Simulation summary

r2SCAN+rVV10 gives KCu₂IBr₂ (space group P2₁/m) a per-atom electron population of the occupied Br(4p) states of 5.6 and a centre of gravity of the occupied Br 4p states with respect to the top of the valence band of -2.95 eV.

r²SCAN gives Y6Fe2Zn (space group Immm) a per-atom electron population of the occupied Y(4d) states of 2.2, a centroid of the occupied Y 4d PDOS (E_F = 0) of -1.28 eV, a per-atom electron population of the occupied Fe(3d) states of 6.8, a centroid of the occupied Fe 3d PDOS (E_F = 0) of -2.20 eV, a per-atom electron population of the occupied Zn(3d) states of 9.9 and a centroid of the occupied Zn 3d PDOS (E_F = 0) of -6.90 eV.

r2SCAN+rVV10 gives RbTeS3 (space group P-1) a per-atom electron population of the occupied Rb(4p) states of 6.0, a centre of gravity of the occupied Rb 4p states with respect to the top of the valence band of -10.37 eV, a per-atom electron population of the occupied Te(5s) states of 1.8, a centre of gravity of the occupied Te 5s states with respect to the top of the valence band of -11.60 eV, a per-atom electron population of the occupied Te(5p) states of 3.1 and a per-atom electron population of the occupied S(3p) states of 4.6.

r²SCAN predicts that MnCo₃P₄ (space group Pm) has a per-atom electron population of the occupied Mn(3d) states of 6.1, a centroid of the occupied Mn 3d PDOS (E_F = 0) of -2.43 eV, a per-atom electron population of the occupied Co(3d) states of 8.0, a centroid of the occupied Co 3d PDOS (E_F = 0) of -2.64 eV, a per-atom electron population of the occupied P(3p) states of 3.5 and a centroid of the occupied P 3p PDOS (E_F = 0) of -5.35 eV.

r²SCAN predicts that Pt₂CuIn (space group P4/mmm) has a per-atom electron population of the occupied In(5p) states of 2.2 and a centroid of the occupied In 5p PDOS (E_F = 0) of -4.66 eV.

r2SCAN+rVV10 gives K3Sr2UTe6 (space group C2/m) a per-atom electron population of the occupied K(3p) states of 6.0, a centre of gravity of the occupied K 3p states with respect to the top of the valence band of -13.26 eV, a per-atom electron population of the occupied U(6d) states of 2.6, a per-atom electron population of the occupied U(5f) states of 2.9, a centre of gravity of the occupied U 5f states with respect to the top of the valence band of -0.44 eV and a per-atom electron population of the occupied Te(5s) states of 1.8.

r2SCAN+U gives NiGaTeO₆ (space group P-31c) a per-atom electron population of the occupied Te(5s) states of 0.7, a centre of gravity of the occupied Te 5s states with respect to the top of the valence band of -9.64 eV, a per-atom electron population of the occupied Te(5p) states of 1.2, a centre of gravity of the occupied Te 5p states with respect to the top of the valence band of -5.49 eV, a per-atom electron population of the occupied O(2p) states of 4.9 and a centre of gravity of the occupied O 2p states with respect to the top of the valence band of -2.86 eV.

r²SCAN gives Ba3CaAg4 (space group P4/mmm) a per-atom electron population of the occupied Ba(5p) states of 6.0, a centroid of the occupied Ba 5p PDOS (E_F = 0) of -14.41 eV, a per-atom electron population of the occupied Ag(4d) states of 9.9 and a centroid of the occupied Ag 4d PDOS (E_F = 0) of -4.93 eV.

r²SCAN predicts that YSc₂Cu (space group Cmcm) has a per-atom electron population of the occupied Y(4d) states of 2.2, a centroid of the occupied Y 4d PDOS (E_F = 0) of -1.09 eV, a per-atom electron population of the occupied Sc(3d) states of 1.9, a centroid of the occupied Sc 3d PDOS (E_F = 0) of -1.06 eV, a per-atom electron population of the occupied Cu(3d) states of 9.6 and a centroid of the occupied Cu 3d PDOS (E_F = 0) of -3.41 eV.

r²SCAN gives SrRh2Si (space group P63/mmc) a per-atom electron population of the occupied Rh(4d) states of 8.6, a centroid of the occupied Rh 4d PDOS (E_F = 0) of -2.40 eV, a per-atom electron population of the occupied Si(3p) states of 2.8 and a centroid of the occupied Si 3p PDOS (E_F = 0) of -3.78 eV.

r2SCAN+rVV10 predicts that C₆H₄N₂O₂S₃ (space group P2₁/c) has a per-atom electron population of the occupied N(2p) states of 3.5, a centre of gravity of the occupied N 2p states with respect to the top of the valence band of -3.33 eV, a per-atom electron population of the occupied S(3p) states of 3.0 and a centre of gravity of the occupied S 3p states with respect to the top of the valence band of -3.95 eV.

r²SCAN predicts that Hf₄In₅Al₂ (space group P2/m) has a per-atom electron population of the occupied Al(3p) states of 2.2 and a centroid of the occupied Al 3p PDOS (E_F = 0) of -3.70 eV.

r²SCAN gives Ca3Au2Al9 (space group Immm) a per-atom electron population of the occupied Au(5d) states of 9.6, a centroid of the occupied Au 5d PDOS (E_F = 0) of -5.80 eV, a per-atom electron population of the occupied Al(3p) states of 2.5 and a centroid of the occupied Al 3p PDOS (E_F = 0) of -3.13 eV.

r²SCAN predicts that YCo₄Zn (space group F-43m) has a per-atom electron population of the occupied Y(4d) states of 2.8, a centroid of the occupied Y 4d PDOS (E_F = 0) of -2.78 eV, a per-atom electron population of the occupied Co(3d) states of 7.8, a centroid of the occupied Co 3d PDOS (E_F = 0) of -2.63 eV, a per-atom electron population of the occupied Zn(3d) states of 10 and a centroid of the occupied Zn 3d PDOS (E_F = 0) of -7.39 eV.

r²SCAN gives Ca2Ir3PdSn4 (space group P-4m2) a per-atom electron population of the occupied Sn(5p) states of 2.9 and a centroid of the occupied Sn 5p PDOS (E_F = 0) of -3.53 eV.

r²SCAN predicts that CeAm₂O₆ (space group P-3m1) has a per-atom electron population of the occupied Am(5f) states of 5.9, a centroid of the occupied Am 5f PDOS (E_F = 0) of -1.39 eV, a per-atom electron population of the occupied O(2p) states of 4.6 and a centroid of the occupied O 2p PDOS (E_F = 0) of -3.21 eV.